DFT results

crystal	case	theory	remark	Ea relative to separately adsorbed reactants [eV]
reaction PhEt* + O* → cyclo[C(CHCH3)CHCHCHCHCH]* + OH* on Mo(321)	PhEt: ethylbenzene	optB88-vdW//rev-vdW-DF2	the same calculation in rev-vdW-DF2 missed its lab check	1.16
reaction Ru(acac)2(CO)2* + H* → Ru(acac)(CO)2* + Hacac* on Ru(10-15)	Hacac: acetylacetone (enol), acac: acetylacetonate	rev-vdW-DF2	this method missed its lab check; a lower path, on which other bonds change too, may exist; only an estimate, as no saddle converged	0.50